Calculated properties

1. YScIrNi(110) surface (space group F4̄3m), 11.6 Å thick film: GGA-PBEsol D(E) averaged from about 0.2 eV below to about 0.2 eV above E_F 0.575 states/eV per atom
2. IrNi3B2 (space group C2/m), (100) surface, 11.3 Å film: r²SCAN surface energy σ 2.1 J/m2
3. SrNi₄Ga₂(101) surface (space group I4/mcm), 10.5 Å thick film: r2SCAN+rVV10 work function Φ 3.5 eV
4. TiSn₃S₇Se (space group R3m), V_Sn (q = 0) center, simulation box of 24 atoms: GW (G0W0@r2SCAN) theoretical largest gap near E_F 1.802 eV, theoretical HOMO-LUMO gap 1.802 eV